Simulation summary

crystal & system & functional & remark & O K-edge XAS centroid (528–548 eV, 1 eV broadening, calibrated to the measured ZnO peak, averaged over 64 sites) [eV] & centroid energy E$_c$ of the O K-edge X-ray absorption spectrum (integration window 528–548 eV, 1 eV broadening, measured ZnO peak as energy calibrant, smallest value for 64 sites) [eV] & max E$_{centroid}$ across 64 sites for O K-edge XAS (528–548 eV, 1 eV broadening, calibrated on the measured ZnO peak) [eV] & 1σ spread of the O K-edge absorption centroid over 64 sites [eV] & spectral centroid E$_c$ of the O K-edge absorption over 528–548 eV at 1 eV broadening, calibrated using the measured ZnO peak and averaged over the 11 sites with 2 In + 1 Ga coordination [eV] & E$_{centroid}$ (O K-edge XAS, 528–548 eV, 1 eV broadening, calibrated to expt. ZnO peak, avg. of the 5 sites bonded to 2 In + 1 Ga + 1 Zn) [eV] \\
\hline
amorphous phase of In-Ga-Zn-O with 2:2:1 cation stoichiometry & random O atom, free of defects & r2SCAN with a full core hole & such values missed their lab check; a learned potential made the glass & 538.48 & 537.93 & 539.18 & 0.26 & 538.34 & 538.58 \\